CuGa$_2$Te$_4$(101) surface (I-42m, tetragonal), 15.5 Å film / HISS / DOS near E$_F$ (about ±0.2 eV): 0.463 states/eV per atom
ScZnIn(10-10) surface (P-62m, hexagonal), 19.7 Å film / DFT-HSE06 / DOS near E$_F$ (about ±0.2 eV): 0.538 states/eV per atom
Mo2As3 (P21/m) / DFT-HSE06 / DOS near E$_F$ (about ±0.2 eV): 0.277 states/eV per atom
MgPdGa, (10-10)-oriented film, about 8 Å thick (on the ordered crystal's own axes), with Al for the outermost Ga / DFT-PBEsol / DOS near E$_F$ (about ±0.2 eV): 0.436 states/eV per atom
Zr6N5 (C2/m), (110) surface, 13.9 Å film / vdW-DF-C09 / DOS near E$_F$ (about ±0.2 eV): 0.457 states/eV per atom
Ba$_2$IrPdIn$_4$ (Amm2, orthorhombic) / SCAN+rVV10 / DOS near E$_F$ (about ±0.2 eV): 0.440 states/eV per atom
ZrTiN(001) surface (C2/m, monoclinic), 9.9 Å film / DFT-r2SCAN / DOS near E$_F$ (about ±0.2 eV): 0.864 states/eV per atom
TiVMoCo (F-43m) / DFT-HSE06 / DOS near E$_F$ (about ±0.2 eV): 0.300 states/eV per atom
TiPdAu (I4mm) / DFT-HSE06 / DOS near E$_F$ (about ±0.2 eV): 0.338 states/eV per atom / mean magnitude of the group velocity on the Fermi surface: 5.251 10⁵ m/s
LaIr$_2$Al$_2$, (100)-oriented film, about 8 Å thick (on the ordered crystal's own axes), with Cd for the outermost Al / DFT-PBEsol / DOS near E$_F$ (about ±0.2 eV): 0.542 states/eV per atom
Au$_3$SnBi$_3$, (10-11)-oriented film, about 14 Å thick (on the ordered crystal's own axes), with Sb for the outermost Bi / DFT-HSE06 / DOS near E$_F$ (about ±0.2 eV): 0.333 states/eV per atom
Sr2In3Bi2 (C2/m), (110) surface, 4.7 Å film / DFT-r2SCAN (remark: doubtful) / DOS near E$_F$ (about ±0.2 eV): 0.395 states/eV per atom